DFT results

karrooite (MgTi2O5) (Cmcm, #63), (100)-oriented surface; r²SCAN; specific surface energy 1.00 J/m^2
orthorhombic Zn3P4S(100) surface (Pna21, #33); r²SCAN; specific surface energy 0.38 J/m^2
MoTc4Si3 (I4/mcm), (001) surface; r²SCAN; specific surface energy 2.23 J/m^2
tetragonal CuHg2GaTe4(001) surface (I-42m, #121); r²SCAN+rVV10; specific surface energy 0.32 J/m^2
tetragonal Cs4Rb4Po(310) surface (I4/m, #87); r²SCAN (remark: perhaps lowered by a distortion); specific surface energy 0.08 J/m^2
tetragonal Li4Cu2O(001) surface (P4/nmm, #129); r²SCAN; specific surface energy 0.69 J/m^2
Ni3In2Se2 (R-3m), (0001) surface, no spin; r²SCAN; specific surface energy 0.46 J/m^2
CsYP2Se6 (P312), (11-28) surface; r²SCAN+rVV10 (remark: perhaps lowered by a distortion); specific surface energy 0.30 J/m^2
orthorhombic CsGeBi(310) surface (C2221, #20); r²SCAN (remark: perhaps lowered by a distortion); specific surface energy 0.18 J/m^2
tetragonal ZnBe4Te5(312) surface (I-4, #82); r²SCAN+rVV10; specific surface energy 0.55 J/m^2
rhombohedral SrSn2Bi2(01-15) surface (R-3m, #166); r²SCAN; specific surface energy 0.32 J/m^2
Sn3Ta4O13 (R3), (10-11) surface; r²SCAN; specific surface energy 0.89 J/m^2
orthorhombic TaReB(201) surface (Pmma, #51); r²SCAN; specific surface energy 3.63 J/m^2
monoclinic HfSnO4(001) surface (P21/c, #14); r²SCAN; specific surface energy 1.52 J/m^2
CsBaSb (P63/mmc), (11-24) surface; r²SCAN; specific surface energy 0.28 J/m^2
FeCrO3 (R32), (11-23) surface; r²SCAN+U; specific surface energy 1.73 J/m^2
rhombohedral Pt6AsTe3(0001) surface (R3m, #160); r²SCAN; specific surface energy 0.12 J/m^2
monoclinic Pd8Pt2Ga(31-1) surface (C2/m, #12); r²SCAN; specific surface energy 1.75 J/m^2
trigonal Mg4Cd2SeS5(11-20) surface (P3m1, #156); r²SCAN; specific surface energy 0.52 J/m^2
tetragonal LiNiPtSb(113) surface (P4/nmm, #129), no spin; PBEsol; specific surface energy 0.99 J/m^2
triclinic Bi8Zr3Ti5O28(-112) surface (P1, #1); r²SCAN; specific surface energy 0.90 J/m^2
Ta4O (P2/c), (12-1) surface; PBEsol; specific surface energy 1.63 J/m^2
trigonal CaBi5(0001) surface (P-3m1, #164); r²SCAN (remark: perhaps lowered by a distortion); specific surface energy 0.19 J/m^2
trigonal AuSn2(01-11) surface (P-3m1, #164); r²SCAN+rVV10; specific surface energy 0.69 J/m^2